WSSe/WSSe bilayer whose lower layer has its Se side up and upper layer its Se side down (S-W-Se then Se-W-S from the bottom), sliding from AbA BcB to AbA CaC, under a vertical pressure of 4 GPa, sites lettered from the bottom, anions in capitals by HSE06-D3(BJ) on r2SCAN+rVV10 geometries (remark: not checked against measurements) => change in the electrostatic potential step (vacuum above minus below) 149.5 mV, switchable 2D polarization (half the magnitude of the change in the vertical dipole per area) 0.662 pC/m
amorphous Al2O3 with fluorine, reconstructed, one impact of a neutral 35 eV Ar atom, incident along the normal, aimed at a point 0.1 Å from the highest atom, which is F, on a line that passes 0.07 Å from F 1.3 Å above the top and 0.98 Å from Al at the top, slab at 0 K, depths below the host's highest atom, negative above it by r2SCAN molecular dynamics (remark: one trajectory, not a mean; a learned potential made the glass) => depth of the projectile (at 1 fs) -4.54 Å, depth of the projectile (at 6 fs) -3.89 Å, depth of the projectile (at 11 fs) -3.25 Å, depth of the projectile (at 17.2 fs) -2.55 Å, depth of the projectile (at 18.3 fs) -2.45 Å, depth of the projectile (at 30.9 fs) -1.90 Å
chlorinated monoclinic HfO2(-111) with 2.3 terminal and 6.9 bridging Cl per nm², one impact of a neutral 50 eV Ar atom, incident along the normal, on a line that passes 0.48 Å from Cl 1.1 Å above the top and 1.72 Å from Hf 0.6 Å below the top, slab at 0 K, depths below the host's highest atom, negative above it by r2SCAN molecular dynamics (remark: one trajectory, not a mean) => distance from the projectile to its nearest atom (at 0.8 fs) 3.69 Å, distance from the projectile to its nearest atom (at 5 fs) 3.05 Å, distance from the projectile to its nearest atom (at 9.2 fs) 2.41 Å, distance from the projectile to its nearest atom (at 13.5 fs) 1.81 Å, distance from the projectile to its nearest atom (at 18.6 fs) 1.41 Å, distance from the projectile to its nearest atom (at 27.7 fs) 2.20 Å
Q³ α-cristobalite SiO2(101) surface (4.9 SiOH nm⁻²), band of the O-H stretch of weakly hydrogen-bonded OH bonded to Si (the highest in wavenumber of 3 such; one mode per cell) at the reacting site after the step O-H* + HfI4 → O-HfI3* + HI, 1.6 nm² cell by HSE06-D3(BJ) (remark: such values missed their lab check in r2SCAN+rVV10; the product may have lower forms) => harmonic wavenumber 3863 cm-1
Ti2AlC (P63/mmc), Hf migration by the vacancy mechanism, on Al's site, paired with a vacancy of Al by r2SCAN => Bader charge of Hf (at the transition state) -0.09 e, magnetic moment of Hf (at the transition state) 0.33 μB, relaxation volume (at the transition state) 5.7 Å³, shortest Hf-Ti distance (at the transition state) 2.90 Å, shortest Hf-Al distance (at the transition state) 3.04 Å
non-crystalline In-Zn oxide of metal composition In:Zn = 1:2, O atom (bonded to 3 In and 1 Zn at 2.01 to 2.23 Å), defect-free, quenched sample 5 by r2SCAN with semicore states (remark: such values missed their lab check; a learned potential made the glass) => quadrupole coupling C_Q of ¹⁷O 2.14 MHz
α-Ge, Te_Ge center, neutral, 1e20 defects/cm³ by r2SCAN + T-matrix and Boltzmann transport (remark: this method missed its lab check; sensitive to a small gap between the defect's levels) => lattice thermal conductivity at 200 K 51.9 W/(m K), lattice thermal conductivity at 400 K 29.4 W/(m K), lattice thermal conductivity at 600 K 20.7 W/(m K)
clean Ir(111), band of the C-C stretch of CH bonded to two C and Ir (mixed with the bend of CH bonded to two C and Ir; the highest in wavenumber of 3 such; one mode per cell) at the reacting site after the step RuCp2 → Ru(C5H5)* + C5H5*, 1.0 nm² cell by r2SCAN+rVV10 (remark: the product may have lower forms) => mean length of the stretching bonds 1.458 Å, Cartesian force constant between the bond's two atoms (along the bond) 23.8 eV/Å², share of the named motion in the band 52 %
Cu (Fm-3m), substitutional Rh-F pair (both on Cu sites), 108-site supercell, 2.93 Å apart, on lattice sites 2.53 Å apart, sharing no host neighbours by r2SCAN => change in the relaxation volume on pairing -0.2 Å³, largest displacement of a host atom 0.08 Å, Bader charge of Rh -0.38 e, shortest Rh-Cu distance 2.55 Å, displacement of Rh off the lattice site 0.03 Å, Bader charge of F -0.75 e
bixbyite Y2O3, Vac_O–Al_Y complex, charge +2, on the Y site with 6 O at 2.25 to 2.33 Å, atom: Al with 4 O at 1.82 to 1.85 Å, part of the defect by r2SCAN => Bader charge of Al (ground state) 2.46 e
CH2CH* dissociation into CH2* and CH* on Rh(100) by harmonic transition-state theory on rev-vdW-DF2 (remark: this method missed its lab check on barriers) => log10 of the forward rate constant in s⁻¹ (200 °C) 1.5, log10 of the forward rate constant in s⁻¹ (300 °C) 3.6, log10 of the forward rate constant in s⁻¹ (400 °C) 5.0, log10 of the backward rate constant in s⁻¹ (300 °C, per site at unit coverages) -1.0
Sn-O bond-breaking step in wet etching of a tin-oxo resist by aqueous HBr (cluster model Sn(CH3)(OH)2-OSn(OH)2CH3), 3 further explicit waters, etchant at 1 mol/L, its parts already together, a path on which the metal first binds the new group by r2SCAN-D4/SMD//B3LYP-D4 (remark: this method missed its lab check; includes the metal's uptake of water; the metal may hold too few waters; forms with a further bridge, which can be much lower, were left out) => Gibbs energy of the reactant complex relative to the separated reactants (25 °C) -45.2 kJ/mol, Gibbs energy of the first transition state relative to the separated reactants (Sn-Br forms, 25 °C) -36.3 kJ/mol, Gibbs energy of the second transition state relative to the separated reactants (Sn-O breaks, 25 °C) -43.9 kJ/mol, Gibbs energy of the product complex relative to the separated reactants (25 °C) -53.4 kJ/mol
rutile SnO2 (P42/mnm), Nb on Sn's site next to Zn on Sn's site, in its lowest form at each charge by DD-r2SCAN (remark: not checked against measurements) => relaxation volume (charge 0) 0.5 Å³
restructured variant of non-crystalline Si3N4 carrying both NH and F, one impact of a neutral 50 eV Ar atom, incident at 55° from the normal, on a line that passes 0.90 Å from H 0.7 Å above the top and 0.89 Å from N at the top, slab at 0 K, depths below the host's highest atom, negative above it by r2SCAN molecular dynamics (remark: one trajectory, not a mean; a learned potential made the glass) => gain in potential energy (at 213.7 fs) 17.80 eV, gain in potential energy (at 294.7 fs) 15.58 eV
CH3CHCH adsorbed on the Al-terminated Ni2Al3(10-11) surface by RPBE//rev-vdW-DF2 (remark: the same calculation in rev-vdW-DF2 missed its lab check) => formation energy (against CH4(g) and H2(g)) 3.03 eV
bixbyite In2O3 (Ia-3), Zn_In–Ti_In complex, charge +1, spin 1/2, on the In site with 6 O at a mean 2.19 Å and the In site with 6 O at a mean 2.19 Å, about C1 symmetry, nucleus: O with 4 In at 2.15 to 2.29 Å, 2.66 Å from the atom with the most spin by DD-PBE0 on HSE06 geometries (remark: a lower, rearranged state exists) => isotropic ¹⁷O hyperfine coupling a -12.2 MHz, axial ¹⁷O hyperfine coupling b (A∥ = a + 2b) -16.2 MHz, quadrupole coupling eQVzz/h of ¹⁷O -1.27 MHz, net spin on the atom (in its Voronoi cell) 0.091 electrons
O-doped Σ9 (114)[1-10] symmetric tilt grain boundary in bcc W, interstitial, 4.69 solute atoms per nm² by PBEsol + Landauer transport (remark: the same calculation in r2SCAN missed its lab check on pure metals' clean boundaries; the solute changed the boundary's structure; the functionals differ widely on the added resistance; may not be converged) => specific resistance added to the clean boundary's 0.19 fΩ m², specific resistance 1.41 fΩ m², mean electron reflection probability 57.4 %, Landauer conductance per area 0.4055 ×10¹⁵ S/m²
GaN (P63mc), recoiling Ga atom, wurtzite structure, bonded to 4 N, 192-atom cell at 0 K, kicked along [-0.73 1 -0.27 -0.28], 43° from pointing at a bonded neighbour, on a line that passes 1.0 Å from the N atom 3.6 Å ahead by r2SCAN molecular dynamics => greatest kinetic energy of any other atom (after a recoil of 35.7 eV) 5.5 eV, greatest kinetic energy of any other atom (after a recoil of 42.8 eV) 6.4 eV, greatest kinetic energy of any other atom (after a recoil of 51.4 eV) 9.1 eV, greatest kinetic energy of any other atom (after a recoil of 56.3 eV) 10.9 eV, greatest kinetic energy of any other atom (after a recoil of 61.6 eV) 12.6 eV
amorphous GeSe2, one CO molecule, at one cell's lowest site, centred 3.41 Å from the nearest atom of the undisturbed glass, closest contact C to Se 3.16 Å by r2SCAN on r2SCAN+rVV10 geometries (remark: not checked against measurements; a learned potential made the glass) => solution energy (from the free gas, negative if bound) -0.09 eV
reaction of aqueous VO(OH)3 with C4H6O6 to form VO(C4H4O6)(OH)(H2O)2, ligand, in any protonation state: L-tartrate by ωB97M-V/SMD//B3LYP-D4 with no outer waters (remark: not checked against measurements, and ωB97M-V/SMD's mean absolute error on binding constants is 9.3 log units) => log10 of the equilibrium constant at 25 °C -2.2, standard Gibbs energy of reaction at 25 °C 12.8 kJ/mol
MoO2F2* → MoOF2* + O* on Mo(110) with 10.7 × 10¹⁴ O atoms/cm² present beforehand, 1.12 nm² cell by r2SCAN+rVV10//rev-vdW-DF2 (remark: the same calculation in rev-vdW-DF2 missed its lab check on clean surfaces' barriers; the layer has a lower arrangement that the search missed; the barrier may be far too high, as the path may not begin at the reactant's lowest pose; the layer rearranges into a higher form than its reference, and a lower one may exist) => energy of the transition state relative to the gas-phase reactant -2.01 eV
bilayer of GaSe-type Ga2SSe (Se-Ga-Ga-S from the bottom) on PtSe2 sliding from AbC AbbA to AbC BccB stacking, sites lettered from the bottom, anions in capitals, strained to a common lattice by optB86b-vdW (remark: not checked against measurements) => lattice constant 3.696 Å, change in the electrostatic potential step (vacuum above minus below) -84.4 mV, switchable 2D polarization (half the magnitude of the change in the vertical dipole per area) 0.374 pC/m
bare AlSb(110), reaction Al(CH3)3(g) → Al(CH3)2* + CH3* (dissociative adsorption; Al(CH3)2 goes to the Sb atom and CH3 to the Al atom) at two bonded surface atoms (bare Al and bare Sb), 1.61 nm² cell by r2SCAN+rVV10 => zero-point correction to the activation barrier (from the adsorbed state) -0.02 eV, zero-point correction to the transition-state energy (relative to the separated reactants) 0.05 eV, zero-point correction to the adsorption energy before reaction 0.07 eV, zero-point correction to the reaction energy (from the separated reactants to the product) 0.05 eV
ordered Mg0.125Zn0.875Se (F-43m), Ga_Zn center, an ordered alloy, on the 24g site with 4 Se neighbours at a mean 2.46 Å by HSE06 + a hydrogenic model with r2SCAN's band mass (remark: the host's gap may be too narrow; this method missed its lab check) => transition level above valence band (+1/0) 2.47 eV, transition level below conduction band (+1/0) 0.02 eV